Relaxed structures from a DFT study of Cu on Ga's site at the P core of the Lomer edge dislocation in GaP (F-43m)

They can include metastable forms and reference structures, such as a clean host or a free molecule. Learned potentials proposed many of the starting structures, and made any amorphous part.

The defect in the dipole's cell (CuGa279P280), relaxed in r2SCAN:
560
Lattice="19.1433 -19.3605 -1.9294 19.1434 19.3605 1.9258 0 0 15.4207" pbc="T T T"
Ga 19.141 -17.296 -0.002
P 17.33 -15.865 -0.003
P 21.167 -15.918 -0.003
Ga 19.652 -11.771 -0.003
Ga 23.492 -11.808 -0.003
Ga 15.902 -11.671 -0.003
Ga 12.135 -11.514 -0.002
P 25.492 -10.462 -0.003
P 21.591 -10.391 -0.003
P 14.068 -10.263 -0.003
P 17.814 -10.335 -0.003
P 10.204 -10.247 -0.001
Ga 8.287 -6.41 0
Ga 12.123 -6.41 -0.002
Ga 15.877 -6.306 -0.003
Ga 19.603 -6.221 -0.003
Ga 23.461 -6.209 -0.002
Ga 27.385 -6.129 -0.003
Ga 31.319 -6.128 -0.003
P 10.207 -5.16 -0.001
P 6.456 -5.017 0.001
P 13.958 -5.017 -0.003
P 17.665 -4.84 -0.002
P 21.478 -4.827 -0.002
P 25.363 -4.773 -0.001
P 33.343 -4.773 -0.003
P 29.353 -4.661 -0.002
Ga 8.99 -1.189 0
Ga 11.417 -1.191 -0.001
Ga 5.313 -0.786 0
Ga 15.104 -0.787 -0.001
Ga 1.458 -0.709 0.001
Ga 18.968 -0.709 0.001
Ga 22.866 -0.657 0.002
Ga 35.86 -0.665 -0.001
Ga 26.845 -0.555 -0.017
Ga 31.906 -0.57 -0.008
P 18.778 -18.644 1.926
Ga 21.387 -14.552 1.924
Ga 17.568 -14.507 1.923
P 23.402 -13.205 1.924
P 19.532 -13.139 1.924
P 15.819 -12.995 1.923
Ga 10.206 -8.96 1.925
Ga 14.067 -8.969 1.924
Ga 17.825 -8.995 1.924
Ga 21.602 -9 1.924
Ga 25.488 -9.028 1.925
P 8.272 -7.697 1.928
P 12.143 -7.698 1.925
P 15.945 -7.623 1.924
P 19.693 -7.591 1.924
P 23.534 -7.616 1.924
P 27.42 -7.569 1.925
Ga 10.2 -3.883 1.927
Ga 6.565 -3.709 1.929
Ga 13.845 -3.708 1.924
Ga 17.48 -3.482 1.925
Ga 21.306 -3.449 1.925
Ga 25.25 -3.364 1.925
Ga 33.466 -3.37 1.925
Ga 29.341 -3.218 1.925
P 8.449 -2.428 1.927
P 11.959 -2.432 1.927
P 4.909 -2.124 1.928
P 15.508 -2.126 1.926
P 19.299 -2.064 1.926
P 23.163 -2.031 1.925
P 35.549 -2.032 1.924
P 27.169 -1.921 1.925
P 31.545 -1.927 1.925
Ga 7.855 1.832 1.927
Ga 12.563 1.828 1.927
Ga 3.871 2.017 1.927
Ga 16.556 2.014 1.927
Ga 20.452 2.066 1.926
Ga 24.323 2.147 1.925
Ga 34.474 2.129 1.924
Cu 27.644 2.437 1.924
Ga 30.907 2.555 1.925
P 10.21 2.98 1.927
P 5.984 3.328 1.926
P 14.439 3.322 1.928
P 18.411 3.438 1.928
P 22.271 3.498 1.927
P 25.915 3.813 1.925
P 32.868 3.77 1.924
P 29.183 4.048 1.924
Ga 8.27 7.412 1.927
Ga 12.148 7.412 1.927
Ga 16.067 7.55 1.928
Ga 19.906 7.588 1.927
Ga 23.649 7.694 1.926
Ga 27.409 7.853 1.925
P 10.209 8.876 1.927
P 14.068 8.898 1.927
P 17.967 8.968 1.928
P 21.738 9.031 1.927
P 25.481 9.109 1.926
Ga 19.957 13.14 1.927
Ga 23.678 13.056 1.927
Ga 16.102 13.151 1.927
P 18.083 14.534 1.926
P 21.893 14.524 1.927
Ga 15.902 -11.671 3.85
Ga 12.13 -11.52 3.843
P 14.065 -10.267 3.847
Ga 22.866 -0.657 3.848
Ga 35.859 -0.665 3.849
P 28.227 1.323 3.817
Ga 21.996 4.854 3.849
Ga 25.66 5.093 3.83
Ga 33.023 5.088 3.845
Ga 29.314 5.33 3.817
P 31.252 6.554 3.84
Ga 19.16 -17.298 3.853
P 17.357 -15.865 3.852
P 21.178 -15.918 3.852
Ga 19.652 -11.772 3.851
Ga 23.492 -11.808 3.851
P 25.492 -10.462 3.852
P 21.591 -10.391 3.851
P 17.814 -10.335 3.851
P 10.207 -10.243 3.856
Ga 8.287 -6.41 3.855
Ga 12.123 -6.41 3.852
Ga 15.878 -6.306 3.851
Ga 19.604 -6.221 3.852
Ga 23.461 -6.209 3.851
Ga 27.385 -6.129 3.853
Ga 31.319 -6.129 3.852
P 10.208 -5.16 3.854
P 6.456 -5.017 3.856
P 13.958 -5.017 3.852
P 17.666 -4.84 3.852
P 21.478 -4.827 3.852
P 25.363 -4.773 3.851
P 33.343 -4.773 3.852
P 29.353 -4.661 3.851
Ga 8.99 -1.189 3.855
Ga 11.417 -1.191 3.854
Ga 5.314 -0.786 3.855
Ga 15.105 -0.787 3.852
Ga 1.458 -0.709 3.854
Ga 18.968 -0.709 3.851
Ga 26.845 -0.555 3.866
Ga 31.906 -0.57 3.856
P 7.421 0.514 3.854
P 12.997 0.507 3.856
P 3.511 0.67 3.855
P 16.911 0.666 3.855
P 20.793 0.715 3.854
P 24.693 0.784 3.855
P 34.036 0.785 3.852
P 30.454 1.276 3.867
Ga 10.209 4.449 3.854
Ga 6.149 4.713 3.854
Ga 14.268 4.709 3.855
Ga 18.174 4.805 3.853
P 8.248 5.964 3.854
P 12.171 5.963 3.854
P 16.159 6.151 3.855
P 20.027 6.22 3.854
P 23.728 6.382 3.859
P 27.413 6.59 3.863
Ga 10.209 10.323 3.854
Ga 14.073 10.332 3.854
Ga 17.957 10.359 3.855
Ga 21.73 10.367 3.855
Ga 25.485 10.397 3.854
P 16.026 11.745 3.855
P 23.609 11.743 3.855
P 12.141 11.792 3.854
P 19.864 11.772 3.855
Ga 18.262 15.91 3.854
Ga 22.081 15.881 3.854
P 20.265 17.299 3.853
Ga 27.71 2.54 5.749
P 18.779 -18.644 5.781
Ga 21.392 -14.551 5.78
Ga 17.577 -14.506 5.779
P 23.405 -13.204 5.779
P 19.538 -13.138 5.779
P 15.831 -12.991 5.78
Ga 10.209 -8.958 5.783
Ga 14.066 -8.972 5.776
Ga 17.825 -8.995 5.778
Ga 21.602 -9.001 5.779
Ga 25.488 -9.029 5.779
P 8.274 -7.697 5.784
P 12.145 -7.697 5.781
P 15.944 -7.624 5.777
P 19.693 -7.591 5.779
P 23.534 -7.617 5.779
P 27.42 -7.571 5.779
Ga 10.2 -3.883 5.781
Ga 6.565 -3.709 5.783
Ga 13.845 -3.707 5.778
Ga 17.479 -3.482 5.779
Ga 21.304 -3.449 5.779
Ga 25.238 -3.377 5.782
Ga 33.469 -3.374 5.781
Ga 29.347 -3.23 5.784
P 8.449 -2.428 5.782
P 11.959 -2.431 5.782
P 4.909 -2.123 5.782
P 15.508 -2.125 5.781
P 19.297 -2.063 5.779
P 23.16 -2.031 5.777
P 35.549 -2.03 5.778
P 27.164 -1.942 5.786
P 31.545 -1.934 5.782
Ga 7.857 1.832 5.782
Ga 12.557 1.828 5.783
Ga 3.879 2.016 5.782
Ga 16.54 2.013 5.782
Ga 20.408 2.061 5.78
Ga 24.201 2.122 5.773
Ga 34.516 2.12 5.776
Ga 30.992 2.572 5.768
P 10.209 2.98 5.782
P 5.988 3.328 5.781
P 14.429 3.323 5.783
P 18.385 3.439 5.782
P 22.209 3.495 5.779
P 25.779 3.776 5.769
P 32.935 3.774 5.778
P 29.34 4.118 5.773
Ga 8.27 7.412 5.782
Ga 12.148 7.412 5.782
Ga 16.067 7.55 5.782
Ga 19.907 7.587 5.781
Ga 23.65 7.697 5.784
Ga 27.412 7.863 5.784
P 10.209 8.876 5.782
P 14.068 8.897 5.782
P 17.967 8.968 5.782
P 21.738 9.032 5.785
P 25.481 9.112 5.785
Ga 19.957 13.14 5.783
Ga 23.678 13.057 5.782
Ga 16.102 13.151 5.782
P 18.083 14.534 5.782
P 21.893 14.524 5.782
Ga 19.161 -17.298 7.708
P 17.359 -15.865 7.708
P 21.179 -15.918 7.707
Ga 19.654 -11.771 7.707
Ga 23.493 -11.808 7.707
Ga 15.906 -11.669 7.708
Ga 12.143 -11.508 7.708
P 25.493 -10.463 7.707
P 21.593 -10.391 7.707
P 14.074 -10.259 7.708
P 17.818 -10.333 7.707
P 10.207 -10.248 7.709
Ga 8.288 -6.408 7.71
Ga 12.125 -6.409 7.707
Ga 15.876 -6.309 7.706
Ga 19.602 -6.222 7.707
Ga 23.457 -6.214 7.708
Ga 27.383 -6.133 7.708
Ga 31.321 -6.133 7.709
P 10.209 -5.159 7.71
P 6.456 -5.016 7.711
P 13.959 -5.016 7.707
P 17.664 -4.841 7.707
P 21.477 -4.828 7.707
P 25.359 -4.779 7.708
P 33.344 -4.776 7.708
P 29.353 -4.668 7.709
Ga 8.99 -1.189 7.71
Ga 11.416 -1.191 7.709
Ga 5.314 -0.786 7.71
Ga 15.102 -0.789 7.708
Ga 1.458 -0.71 7.71
Ga 18.962 -0.713 7.708
Ga 22.852 -0.669 7.706
Ga 35.859 -0.667 7.706
Ga 26.803 -0.58 7.707
Ga 31.906 -0.575 7.707
P 7.421 0.514 7.709
P 12.996 0.507 7.711
P 3.512 0.67 7.71
P 16.907 0.666 7.71
P 20.784 0.714 7.708
P 24.672 0.787 7.706
P 34.037 0.788 7.706
P 28.23 1.299 7.711
P 30.469 1.299 7.707
Ga 10.209 4.449 7.71
Ga 6.151 4.713 7.709
Ga 14.265 4.71 7.71
Ga 18.169 4.806 7.709
Ga 21.986 4.852 7.707
Ga 25.667 5.086 7.697
Ga 33.036 5.093 7.704
Ga 29.347 5.359 7.698
P 8.248 5.965 7.709
P 12.169 5.964 7.71
P 16.155 6.152 7.71
P 20.023 6.22 7.71
P 23.731 6.369 7.708
P 27.42 6.578 7.708
P 31.277 6.573 7.706
Ga 10.209 10.322 7.709
Ga 14.073 10.331 7.709
Ga 17.957 10.359 7.71
Ga 21.73 10.368 7.712
Ga 25.485 10.4 7.711
P 16.026 11.744 7.709
P 23.608 11.744 7.711
P 12.142 11.79 7.709
P 19.863 11.772 7.711
Ga 18.262 15.911 7.709
Ga 22.081 15.882 7.709
P 20.264 17.301 7.708
P 18.779 -18.644 9.636
Ga 21.392 -14.551 9.635
Ga 17.577 -14.506 9.636
P 23.404 -13.204 9.635
P 19.538 -13.138 9.635
P 15.831 -12.991 9.636
Ga 10.209 -8.957 9.634
Ga 14.066 -8.972 9.639
Ga 17.825 -8.995 9.636
Ga 21.601 -9.002 9.635
Ga 25.487 -9.031 9.635
P 8.273 -7.696 9.637
P 12.145 -7.697 9.635
P 15.944 -7.624 9.637
P 19.693 -7.591 9.636
P 23.532 -7.619 9.635
P 27.419 -7.573 9.635
Ga 10.2 -3.883 9.637
Ga 6.565 -3.709 9.639
Ga 13.844 -3.708 9.635
Ga 17.477 -3.484 9.635
Ga 21.3 -3.453 9.635
Ga 25.234 -3.378 9.635
Ga 33.47 -3.374 9.635
Ga 29.349 -3.232 9.635
P 8.449 -2.428 9.637
P 11.959 -2.431 9.638
P 4.909 -2.123 9.638
P 15.506 -2.126 9.637
P 19.295 -2.065 9.636
P 23.156 -2.033 9.636
P 35.549 -2.031 9.635
P 27.159 -1.935 9.635
P 31.544 -1.931 9.635
Ga 7.857 1.832 9.637
Ga 12.556 1.828 9.638
Ga 3.879 2.016 9.637
Ga 16.538 2.012 9.637
Ga 20.403 2.059 9.636
Ga 24.191 2.117 9.636
Ga 34.518 2.12 9.634
Ga 27.703 2.569 9.635
Ga 30.996 2.575 9.635
P 10.209 2.98 9.637
P 5.988 3.328 9.637
P 14.428 3.323 9.639
P 18.383 3.439 9.638
P 22.205 3.494 9.637
P 25.765 3.778 9.635
P 32.939 3.776 9.634
P 29.348 4.125 9.635
Ga 8.27 7.412 9.637
Ga 12.148 7.411 9.637
Ga 16.067 7.55 9.638
Ga 19.906 7.587 9.638
Ga 23.654 7.689 9.636
Ga 27.413 7.854 9.635
P 10.209 8.875 9.637
P 14.068 8.897 9.637
P 17.967 8.968 9.638
P 21.742 9.027 9.637
P 25.483 9.106 9.636
Ga 16.103 13.149 9.638
Ga 19.956 13.142 9.637
Ga 23.677 13.059 9.637
P 18.082 14.536 9.636
P 21.892 14.526 9.637
Ga 19.16 -17.298 11.564
P 17.357 -15.865 11.563
P 21.178 -15.918 11.563
Ga 19.651 -11.772 11.564
Ga 23.492 -11.808 11.563
Ga 15.901 -11.671 11.566
Ga 12.13 -11.52 11.574
P 25.492 -10.463 11.563
P 21.591 -10.392 11.563
P 14.064 -10.267 11.568
P 17.814 -10.335 11.564
P 10.207 -10.243 11.562
Ga 8.287 -6.41 11.565
Ga 12.123 -6.41 11.564
Ga 15.877 -6.306 11.563
Ga 19.602 -6.221 11.563
Ga 23.457 -6.214 11.562
Ga 27.383 -6.133 11.562
Ga 31.321 -6.133 11.562
P 10.207 -5.159 11.565
P 6.456 -5.017 11.566
P 13.958 -5.017 11.563
P 17.665 -4.839 11.564
P 21.477 -4.827 11.564
P 25.359 -4.779 11.562
P 33.344 -4.775 11.562
P 29.354 -4.667 11.561
Ga 8.99 -1.189 11.565
Ga 11.416 -1.191 11.565
Ga 5.314 -0.786 11.566
Ga 15.102 -0.788 11.564
Ga 1.458 -0.71 11.566
Ga 18.962 -0.713 11.564
Ga 22.852 -0.669 11.565
Ga 35.859 -0.667 11.563
Ga 26.803 -0.58 11.564
Ga 31.906 -0.575 11.563
P 7.421 0.513 11.565
P 12.995 0.507 11.566
P 3.512 0.67 11.565
P 16.907 0.666 11.565
P 20.784 0.714 11.565
P 24.672 0.787 11.566
P 34.037 0.788 11.562
P 28.23 1.299 11.558
P 30.469 1.299 11.563
Ga 10.209 4.449 11.565
Ga 6.151 4.713 11.565
Ga 14.265 4.709 11.566
Ga 18.169 4.806 11.566
Ga 21.986 4.852 11.567
Ga 25.667 5.086 11.573
Ga 33.036 5.093 11.564
Ga 29.347 5.359 11.571
P 8.248 5.964 11.565
P 12.169 5.964 11.565
P 16.155 6.152 11.566
P 20.023 6.22 11.566
P 23.731 6.369 11.565
P 27.42 6.578 11.563
P 31.277 6.573 11.563
Ga 10.209 10.32 11.565
Ga 14.074 10.329 11.565
Ga 17.958 10.358 11.566
Ga 21.73 10.368 11.563
Ga 25.485 10.4 11.561
P 16.027 11.743 11.565
P 23.608 11.745 11.563
P 12.143 11.788 11.565
P 19.863 11.772 11.564
Ga 18.262 15.91 11.564
Ga 22.081 15.882 11.565
P 20.264 17.3 11.564
P 18.778 -18.644 13.491
Ga 21.387 -14.552 13.491
Ga 17.568 -14.507 13.492
P 23.401 -13.205 13.49
P 19.532 -13.139 13.491
P 15.819 -12.995 13.492
Ga 10.206 -8.959 13.492
Ga 14.067 -8.969 13.491
Ga 17.825 -8.995 13.491
Ga 21.602 -9.001 13.491
Ga 25.487 -9.029 13.491
P 8.272 -7.697 13.493
P 12.142 -7.698 13.491
P 15.945 -7.623 13.491
P 19.693 -7.591 13.491
P 23.533 -7.617 13.491
P 27.42 -7.57 13.491
Ga 10.2 -3.883 13.492
Ga 6.565 -3.709 13.494
Ga 13.844 -3.707 13.49
Ga 17.479 -3.481 13.492
Ga 21.304 -3.449 13.492
Ga 25.238 -3.377 13.488
Ga 33.469 -3.374 13.489
Ga 29.347 -3.23 13.487
P 8.449 -2.428 13.492
P 11.959 -2.431 13.493
P 4.909 -2.124 13.493
P 15.507 -2.125 13.492
P 19.297 -2.062 13.493
P 23.16 -2.031 13.494
P 35.549 -2.031 13.491
P 27.164 -1.943 13.485
P 31.545 -1.934 13.488
Ga 7.857 1.832 13.492
Ga 12.556 1.828 13.493
Ga 3.879 2.016 13.493
Ga 16.54 2.013 13.492
Ga 20.408 2.061 13.493
Ga 24.201 2.122 13.499
Ga 34.516 2.12 13.492
Ga 27.71 2.54 13.521
Ga 30.992 2.571 13.502
P 10.209 2.98 13.493
P 5.988 3.328 13.492
P 14.429 3.323 13.494
P 18.385 3.439 13.494
P 22.209 3.495 13.495
P 25.779 3.776 13.501
P 32.935 3.773 13.49
P 29.34 4.118 13.497
Ga 8.27 7.412 13.493
Ga 12.148 7.411 13.493
Ga 16.067 7.549 13.494
Ga 19.907 7.587 13.494
Ga 23.65 7.697 13.489
Ga 27.412 7.863 13.486
P 10.209 8.875 13.493
P 14.069 8.897 13.493
P 17.967 8.967 13.494
P 21.738 9.032 13.49
P 25.481 9.112 13.488
Ga 16.103 13.149 13.492
Ga 19.957 13.14 13.492
Ga 23.678 13.057 13.492
P 18.083 14.535 13.492
P 21.893 14.525 13.492
P 7.42 0.513 15.42
P 12.997 0.507 15.421
P 3.511 0.67 15.42
P 16.911 0.666 15.42
P 20.794 0.715 15.419
P 24.693 0.784 15.417
P 34.037 0.785 15.417
P 30.453 1.276 15.404
Ga 10.209 4.449 15.421
Ga 6.149 4.713 15.42
Ga 14.268 4.709 15.422
Ga 18.174 4.805 15.423
Ga 21.995 4.854 15.425
Ga 25.659 5.093 15.44
Ga 33.022 5.088 15.423
P 8.248 5.964 15.42
P 12.171 5.963 15.421
P 16.159 6.151 15.422
P 20.027 6.22 15.422
P 23.727 6.382 15.414
P 27.412 6.59 15.408
P 31.251 6.554 15.428
Ga 10.209 10.322 15.42
Ga 14.073 10.331 15.42
Ga 17.957 10.359 15.421
Ga 21.73 10.367 15.419
Ga 25.484 10.397 15.419
P 16.026 11.744 15.42
P 23.609 11.743 15.419
P 12.142 11.79 15.421
P 19.864 11.772 15.42
Ga 18.262 15.911 15.42
Ga 22.081 15.881 15.42
P 20.264 17.3 15.419
P 28.227 1.322 15.452
Ga 29.313 5.33 15.452
